Simulation summary

- Sr-Al compound SrAl<sub>4</sub> (I4/mmm): r²SCAN share of sunlight that a flat surface absorbs 40 %, plasmonic quality −ε1/ε2 at 532 nm 0.00, reflectance at 532 nm 60 %, transmittance of daylight through a film 10 nm thick 13 %, contrast of the reflectance between polarisations at 532 nm 0 points